Simulation summary

With DFT-PBE, we obtain for MgMn₂O₄ (Imma) an enthalpy of formation of -1.95 eV/atom.
Calculations on Li₃Sc₃Nb₂C₄ (P3̄m1) with DFT-r2SCAN yield a mass density of 3.43 g cm⁻³, an energy above the convex hull of competing phases of 28 meV/atom, a cohesion energy of 5.53 eV/atom and a DOS at the Fermi level of 0.27 per eV per atom.
Calculations on ZnVO₃ (I4mm) with DFT-r2SCAN yield a magnetic moment per atom of 0.00 Bohr magnetons per atom.
Calculations on ReO(PO₄) (P1̄) with DFT-r2SCAN yield a mean atomic volume of 12.6 Å³ per atom.